First-principles data

At the r²SCAN level, an I dopant on a S site (site 2 of 3) in Mg2Cd2S3Se [P3m1] (1 in 12) shows a substitution energy of 2.39 eV. According to r²SCAN, Pt substituting for Nb in Sr2AlNbO6 [Fm-3m] (1 in 4) has a substitution energy of 9.98 eV. According to optB88-vdW, a Pt dopant on a Rh site (next to 8 Al and 6 Rh) in Rh4CuAl3 [Pmmm] (1 in 16) (remark: doubtful: it includes the strain energy of another functional's geometry) has a substitution energy of -0.09 eV. According to HSE06, a Cd dopant on an Ag site in beta-AgAlO2 (1 in 8) (remark: doubtful: it includes the strain energy of another functional's geometry) has a substitution energy of -0.29 eV. According to BEEF-vdW, a Hf dopant on an Y site in beta-Y2Si2O7 [C2/m] (1 in 6) has a substitution energy of 2.94 eV. At the LDA level, Bi substituting for Si (site 1 of 2) in Ge3Si2 [I-4m2] (1 in 20) (remark: doubtful: it includes the strain energy of another functional's geometry) shows a substitution energy of 1.30 eV. At the r²SCAN level, an In dopant on a Pb site (site 1 of 8) in Pb8S3Se3Te2 [Pm] (1 in 16) shows a substitution energy of 0.66 eV. At the GGA-PBEsol level, an Ir dopant on a Mg site in wurtzite-stannite MgCu2SiS4 (1 in 4) shows a substitution energy of 4.46 eV. At the r²SCAN level, an As dopant on a S site (site 1 of 4) in Li2CoGeS4 [Pc] (1 in 16) shows a substitution energy of 2.38 eV. At the GGA-PBEsol level, a Si dopant on a Ga site (site 6 of 8) in Ga4P3As [R3m] (1 in 24) shows a substitution energy of 1.33 eV. According to OFR2, a W dopant on a Ge site in cristobalite-type GeO2 [P41212] (1 in 8) (remark: doubtful: it includes the strain energy of another functional's geometry) has a substitution energy of 1.75 eV. According to BEEF-vdW, a Cd dopant on an In site (4-fold site) in Au2CuIn2Sn [P-4m2] (1 in 8) (remark: doubtful: it includes the strain energy of another functional's geometry) has a substitution energy of 0.14 eV.